First-principles data

MACE-MPA-0 (machine-learned potential) run on rhombohedral Mg₂Hg₂S₃Se [R3m] finished: frequency of the lowest Γ-point optical mode (negative values denote imaginary frequencies) = 19.48 cm⁻¹
PET-OMat-S (machine-learned potential) run on orthorhombic V₅Al [Cmmm], 20 GPa finished: frequency of the lowest Γ-point optical mode (negative values denote imaginary frequencies) = 166.4 cm⁻¹
PBEsol run on orthorhombic Ta₂Mo [Cmcm] finished: frequency of the lowest Γ-point optical mode (negative values denote imaginary frequencies) = 115.7 cm⁻¹
LDA run on cubic ZrCo₃B [Pm3̄m] finished: frequency of the lowest Γ-point optical mode (negative values denote imaginary frequencies) = 125.6 cm⁻¹
PET-OMat-S (machine-learned potential) run on Li3VSe4 [P-43m] finished: frequency of the lowest Γ-point optical mode (negative values denote imaginary frequencies) = 43.09 cm⁻¹, lattice thermal conductivity at room temperature, averaged over x, y and z = 0.954 W/m-K, average κ_L at room temperature (isotopically pure) = 0.963 W/m-K
PBEsol run on monoclinic ordered MgS₀.₂₅Te₀.₇₅ [Cm], -2% equibiaxial strain in (001) finished: frequency of the lowest Γ-point optical mode (negative values denote imaginary frequencies) = 35.09 cm⁻¹, average electronic part of the relative permittivity = 5.420, static refractive index n(0) averaged over directions = 2.328
HSE06 run on trigonal Cd₃Hg₂Zn₃S₈ [P3m1] finished: frequency of the lowest Γ-point optical mode (negative values denote imaginary frequencies) = 19.28 cm⁻¹
LDA run on tetragonal MgAl₂Se₄ [I4̄2m] finished: frequency of the lowest Γ-point optical mode (negative values denote imaginary frequencies) = 86.51 cm⁻¹, average electronic part of the relative permittivity = 5.875, static refractive index n(0) averaged over directions = 2.424, signed birefringence (n_ε − n_ω) = -0.078